DFT results

Q: What does TASK on r²SCAN geometries give for Be-doped SiGe (F-43m, 3.7×10²⁰ cm⁻³, 1.56% of Ge sites substituted) (ordered alloy supercell, periodic charge-neutral doping, pristine r2SCAN lattice constants, SOC not included) (remark: the same calculation in HSE06 missed its lab check)?
A: The optical effective mass of the holes is 0.304 m_e and the unscreened plasma energy is 1.82 eV.

Q: What does r²SCAN give for Zn-substituted BAs (F-43m, B-site dopant fraction 6.25%, dopant concentration 2.3×10²¹ cm⁻³) (periodic dopants in the neutral charge state, lattice vectors of the r2SCAN-relaxed undoped host, spin-orbit effects omitted) (remark: the same calculation in HSE06 missed its lab check; the mass is rough, as the band is strongly mixed)?
A: The optical effective mass of the holes is 0.394 m_e and the unscreened plasma energy is 2.82 eV.